| Formula | Space group | Case | Method | Result |
|---|---|---|---|---|
| tetragonal V<sub>2</sub>MoSi | P4<sub>2</sub>/mmc | (102) surface | r²SCAN | work function 4.43 eV |
| orthorhombic gallium sesquioxide | Immm | - | r²SCAN+U | magnetization M 0.00 μ_B/atom |